{"compound": "Sc₄MgCu₅", "space_group": "P4/mmm, No. 123", "method": "r2SCAN", "elastic constant (C11) [GPa]": 128, "elastic constant (C12) [GPa]": 69.7, "elastic constant (C13) [GPa]": 68.8, "elastic constant (C33) [GPa]": 133, "elastic constant (C44) [GPa]": 52.4, "elastic constant (C66) [GPa]": 59.2}
{"compound": "ScNb₂C₂", "space_group": "C2/c, No. 15", "method": "r2SCAN", "elastic constant (C11) [GPa]": 319, "elastic constant (C12) [GPa]": 107, "elastic constant (C13) [GPa]": 139, "elastic constant (C22) [GPa]": 331, "elastic constant (C23) [GPa]": 90.1, "elastic constant (C33) [GPa]": 366}
{"compound": "SrZnSn₂", "space_group": "P2₁/m, No. 11", "method": "r2SCAN", "elastic constant (C46) [GPa]": 5.3}
{"compound": "Ca₂Ir₂In₃", "space_group": "C2/m, No. 12", "method": "r2SCAN", "elastic constant (C11) [GPa]": 103, "elastic constant (C12) [GPa]": 55.4, "elastic constant (C13) [GPa]": 52.9, "elastic constant (C22) [GPa]": 140, "elastic constant (C23) [GPa]": 92.2, "elastic constant (C33) [GPa]": 125}